First-principles data

## orthorhombic AuInSb (space group Amm2, no. 38)
DFT-PBEsol results
density of states within about 0.4 eV of the Fermi level: 0.402 states/eV per atom

## monoclinic ordered W0.5Mo0.5STe (space group Cm, no. 8), free-standing 2D crystal, 1 layer thick
r2SCAN+D3(BJ) results
theoretical band gap: 1.22 eV

## Cd4ZnTe5 (space group Imm2), (100) surface, 4.6 Å film
DFT-PBE results
electron affinity: 3.41 eV

## monoclinic SnPtS4 (space group P2/m, no. 10), free-standing 2D crystal, thickness of 3 layers
PBE+D3(BJ) results
ionization energy: 5.96 eV

## trigonal ordered PtS0.25Se0.75Te (space group P3m1, no. 156), neutral interstitial selenium, 36-atom host supercell
DFT (LDA) results
density of states within about 0.4 eV of the Fermi level: 0.361 states/eV per atom

## monoclinic In3AlGaN2As3 (space group Cm, no. 8)
DFT-PBE results
shortest distance between two atoms: 1.897 Å

## SnGe (space group P3m1), Si substituting for Ge (next to 4 Ge), 1 in 12
SevenNet-l3i5 (machine-learned potential) results
substitution energy: 0.15 eV

## monoclinic YLu3O6 (space group Cm, no. 8)
MACE-MPA-0 (machine-learned potential) results
formation energy: -3.74 eV/atom